DFT results

Within r2SCAN+rVV10, Cl-covered Ir(100) at a coverage of 0.9 Cl atoms/nm², starting from the clean surface (A = 1.18 nm² per surface cell) (remark: from a provisional projection) is found to have a back-bond strength as mean ICOHP before modification, Ir–Ir bonds that stay intact at surface Ir bonding to 1 added Cl of -1.62 eV and a mean ICOHP of the intact Ir–Ir back bonds after modification, for surface Ir bonded to 1 added Cl of -1.47 eV.